Simulation summary

compound, case, functional, remark, initial-state O 1s binding-energy shift (relative to its element's mean in the defect-free film) [eV], initial-state O 1s binding-energy shift (relative to the same atom without the defect) [eV]
"a-InGaZnO₄ (low density, 5.53 g/cc)", "O atom (bonded to 2 In and 2 Ga; 3.18 Å from the defect) at an O vacancy holding one H (charge -1; as H on metal; the missing O was bonded to 2 In and 1 Zn; nearest metals In at 2.0 Å, In at 2.1 Å, Zn at 2.7 Å, Zn at 3.5 Å and In at 3.6 Å)", r²SCAN, "not checked against measurements; a learned potential made the glass; it may ionize in a larger cell; metals trap two of the electrons, and in HSE06 such forms are almost never as stable as charge +1; without the cell's charged background, about 0.2 eV higher per unit of positive charge; with the core hole its sign may differ", 0.75, 0.15
amorphous oxide of Ga and Zn in the atomic ratio 1:1, "O atom (bonded to 1 Ga and 3 Zn; 3.80 Å from the defect) at an O vacancy (charge +2; the missing O was bonded to 1 Ga and 3 Zn; nearest metals Ga at 2.5 Å, Zn at 2.6 Å, Zn at 2.7 Å, Zn at 2.8 Å and Ga at 3.6 Å)", r²SCAN, "not checked against measurements; a learned potential made the glass; includes a lasting rearrangement of the glass; without the cell's charged background, about 0.2 eV higher per unit of positive charge; with the core hole its sign may differ", 0.64, 0.45
amorphous oxide with a metal composition of In:Ga:Zn = 1:1:4, "O atom (bonded to 1 In and 2 Zn; to 1 In and 3 Zn without the defect; 3.71 Å from the defect) at interstitial H (charge -1; as a hydroxyl; nearest metals Ga at 2.5 Å, In at 2.5 Å, In at 2.6 Å, In at 2.7 Å and Zn at 2.8 Å)", r²SCAN, "not checked against measurements; a learned potential made the glass; it may ionize in a larger cell; metals trap two of the electrons, and in HSE06 such forms are almost never as stable as charge +1; includes a lasting rearrangement of the glass; without the cell's charged background, about 0.2 eV higher per unit of positive charge; with the core hole its sign may differ", -0.04, 0.45
amorphous oxide of In and Ga in the atomic ratio 1:5, "O atom (bonded to 1 In and 2 Ga; 2.46 Å from the defect) at an O vacancy holding two H (charge +2; as one H on metal and a hydroxyl; the missing O was bonded to 1 In and 3 Ga; nearest metals Ga at 1.9 Å, Ga at 2.2 Å, Ga at 2.3 Å, In at 2.5 Å and Ga at 3.6 Å)", r²SCAN, "not checked against measurements; a learned potential made the glass; without the cell's charged background, about 0.2 eV higher per unit of positive charge; with the core hole its sign may differ", 0.75, 0.51
amorphous oxide with a metal composition of In:Ga:Zn = 5:1:6, "O atom (bonded to 1 In and 3 Zn; 3.11 Å from the defect) at interstitial H (charge -1; as a hydroxyl; nearest metals Zn at 2.3 Å, In at 2.6 Å, In at 2.8 Å, Zn at 2.9 Å and In at 2.9 Å)", r²SCAN, "not checked against measurements; a learned potential made the glass; it may ionize in a larger cell; metals trap two of the electrons, and in HSE06 such forms are almost never as stable as charge +1; without the cell's charged background, about 0.2 eV higher per unit of positive charge; with the core hole its sign may differ", 0.19, -0.10
amorphous In-Ga-Zn oxide (In:Ga:Zn = 4:2:3), "O atom (bonded to 1 In, 1 Ga and 1 Zn; 3.92 Å from the defect) at interstitial H (charge -1; as a hydroxyl; nearest metals Zn at 2.3 Å, Zn at 2.3 Å, Zn at 2.5 Å, In at 2.7 Å and In at 3.1 Å)", r²SCAN, "not checked against measurements; a learned potential made the glass; it may ionize in a larger cell; metals trap two of the electrons, and in HSE06 such forms are almost never as stable as charge +1; without the cell's charged background, about 0.2 eV higher per unit of positive charge; with the core hole its sign may differ", -0.58, -0.23
amorphous In-Ga-Zn oxide (In:Ga:Zn = 2:1:3), "O atom (bonded to 3 In and 1 Zn; 2.56 Å from the defect) at interstitial H (charge +1; as a hydroxyl; nearest metals Ga at 2.4 Å, In at 2.6 Å, In at 2.7 Å, In at 2.8 Å and In at 3.1 Å)", r²SCAN, "not checked against measurements; a learned potential made the glass; without the cell's charged background, about 0.2 eV higher per unit of positive charge; with the core hole its sign may differ", 0.43, 0.04
amorphous oxide of In and Zn in the atomic ratio 1:3, "O atom (bonded to 2 In and 2 Zn; 2.85 Å from the defect) at an O vacancy (charge +2; the missing O was bonded to 1 In and 3 Zn; nearest metals In at 2.1 Å, Zn at 2.3 Å, Zn at 2.7 Å, Zn at 3.1 Å and Zn at 3.2 Å)", r²SCAN, "not checked against measurements; a learned potential made the glass; without the cell's charged background, about 0.2 eV higher per unit of positive charge; with the core hole its sign may differ", 0.14, 0.26